formula & symmetry & case & functional & remark & defect formation energy [eV] \\
\hline
Nb$_4$Ba$_3$O$_{12}$ & Im$\bar{3}$m, no. 229 & neutral H in an interstitial position (H$_\text{i}$), 38-atom cell, from the pure elements & PBEsol & doubtful & 0.75 \\
Cd$_3$S$_2$Se & P6$_3$mc, no. 186 & neutral vacant Se site (VSe), 36-atom cell, from the pure elements & HSE06 & doubtful: it includes the strain energy of another functional's geometry & 3.02 \\
Si2CGe & Pmm2 & neutral Ge vacancy (site 3 of 3), 48-atom cell, from the pure elements & PET-OMAD-S (machine-learned potential) & - & 0.01 \\
Pd4Cu5 & Immm & neutral Cu-on-Pd antisite, 27-atom cell, Cu-rich & SevenNet-0 (machine-learned potential) & - & -0.05 \\
In$_7$P$_4$Sb$_3$ & P1, no. 1 & neutral Sb-on-P antisite defect (SbP) (site 4 of 4), 28-atom cell, from the pure elements & PBEsol & - & 0.36 \\
Ta$_3$TiMg$_3$N$_8$ & R$\bar{3}$m, no. 166 & neutral Ta-on-Mg antisite defect (TaMg), 30-atom cell, from the pure elements & PET-OMat-S (machine-learned potential) & - & -0.53 \\
Ag$_5$IrSc$_6$ & C2/m, no. 12 & neutral Ir-on-Ag antisite defect (IrAg) (site 2 of 3), 36-atom cell, from the pure elements & HSE06 & doubtful: it includes the strain energy of another functional's geometry & -1.95 \\
Si$_5$C & P2/m, no. 10 & neutral vacant Si site (VSi) (site 1 of 5), 24-atom cell, Si-rich & TM & doubtful: it includes the strain energy of another functional's geometry & 1.55 \\